DFT results

Q: What does RPBE ΔSCF on r2SCAN+rVV10 geometries give for a Ru atom (bonded to 7 C, and to 2 Al of the surface) of intact adsorbed tricarbonyl(1,3-cyclohexadiene)ruthenium on clean RuAl(110) surface (surface coverage 1.00 nm⁻²) (remark: its lab check passed, but had no case like this; less sure for a transition metal in a compound)?
A: The ΔE_B(Ru 3d5/2) relative to the substrate line is 1.57 eV.